{"formula": "BiSbTe3", "sg": "#160", "xc": "r2SCAN+rVV10", "average volume per atom [Å³/atom]": 34.0}
{"formula": "CePd5As(01-15) slab", "sg": "#148", "xc": "DFT (r2SCAN)", "vacuum work function [eV]": 4.02}